DFT results

the reaction MoO2I2* → MoO2I* + I* on Mo(110) precovered with 8.9 C per nm², 1.12 nm² cell | harmonic transition-state theory on optB88-vdW//rev-vdW-DF2 (remark: the same calculation in rev-vdW-DF2 missed its lab check on clean surfaces' barriers; the layer has a lower arrangement that the search missed; the surface itself rearranges; the layer rearranges into a higher form than its reference, and a lower one may exist; may include a further rebuilding of the surface) | log10 of the reaction probability per collision from the gas (300 °C, if the layer doesn't block it): 0.0